With r2SCAN+rVV10, we obtain for BaIrSn (P4/nmm) an average volume per atom of 27.9 Å3/atom.
Calculations on a (10-14) slab of MnZr(BO3)2 (R-3) with r2SCAN+U yield an E_surf of 0.95 J m⁻².
Calculations on Ba3Ta5O15 (P4/mbm) with r²SCAN yield an average volume per atom of 13.8 Å3/atom.
With r²SCAN, we obtain for CrIrAu (P4/nmm) an elastic shear modulus of 77 GPa and a modulus of elasticity of 201 GPa.
Calculations on a (1 0 0) slab of Sc6Mg6ReAu11Sn12 (Pm) with RPBE yield a H adsorption energy (RPBE) of -0.60 eV, a S adsorption energy (RPBE) of -1.78 eV and a RPBE adsorption energy difference E_ads(H) − E_ads(S) of 1.18 eV.
With r2SCAN+rVV10, we obtain for CsLi14TaSb4S20 (P21) an elastic shear modulus of 11 GPa and a modulus of elasticity of 29 GPa.
Calculations on Ba3Fe2O5Br2 (I213) with r2SCAN+U+rVV10 yield a net magnetization of 0.00 μ_B/atom.
Calculations on Ge2SeS3 (P2/c) with r2SCAN+rVV10 yield a net magnetization of 0.00 μ_B/atom.
With r2SCAN+U, we obtain for Na3VO4 (I-42m) an elastic shear modulus of 20 GPa and a modulus of elasticity of 54 GPa.
With band alignment (HSE06, as a correction to r2SCAN+rVV10), we obtain for a (0001) slab of BaSrCdMoO6 (R-3) (against: GaAs) (remark: about 0.8 eV more on a face of like energy) a lowest carrier injection barrier from GaAs calculated with the HSE06 hybrid functional of 0.36 eV.
Calculations on H in an interstitial position in MgGaP12ON21 (P21/m) with the study of a defect in DD-RSH-CAM (with r2SCAN+rVV10's lattice and size correction) yield an E_C − E_D of interstitial hydrogen (DD-RSH-CAM) of 0.69 eV, an acceptor charge transition level (CTL) of the defect above E_V in DD-RSH-CAM of 3.49 eV, a deepest defect level from the nearest band edge (DD-RSH-CAM) of 0.69 eV and a DD-RSH-CAM defect formation energy of the +1 hydrogen interstitial at the valence band edge (relative to gaseous H2) of -1.91 eV.
Calculations on Y2V2Si3O12 (I41/acd) with r2SCAN+U+rVV10 yield an average volume per atom of 11.2 Å3/atom.
Calculations on Cs2InAlF6 (Fm-3m) with HSE06 yield a theoretical direct band gap of 5.79 eV, a theoretical electronic band gap E_g with SOC included of 5.47 eV, a theoretical density of 4.60 g cm⁻³ and an energy above the lowest-energy combination of other phases of 45 meV/atom.
With HSE06, we obtain for CoAl3O6 (R3) a B (HSE06) of 263 GPa, a G_HSE06 of 166 GPa and a HSE06 Young's modulus of 412 GPa.
Calculations on Sr2AuO3 (C2/m) with HSE06 yield a theoretical energy gap of 1.85 eV.
With r²SCAN, we obtain for Li4Bi3SbSe8 (R-3m) a theoretical density of 6.06 g cm⁻³, an energy above the lowest-energy combination of other phases of 6 meV/atom and an atomization energy per atom of 3.03 eV/atom.